First-principles data

HSE06@PBE predicts that orthorhombic GeO8SiSn2 [Cmmm] (under uniaxial strain of -2.4% in the [001] direction) has a computed bandgap energy of 3.44 eV.
PET-MAD-S 1.6 (machine-learned potential) predicts that γ-titanium monohydride [P4_2/mmc] has a mean atomic volume of 9.9 Å^3/atom.
DFT-PBE predicts that trigonal Mo2N4WZr [P-3m1] (-1.5% equibiaxial strain in (11-20)) (remark: doubtful: the k-mesh, or the interpolation on it, may be too coarse) has a N(E) within ~0.2 eV of EF of 0.394 states/eV per atom.
MS2 gives hexagonal Be2ClN2Y [P-6m2] an average electron effective mass of 1.13 m₀.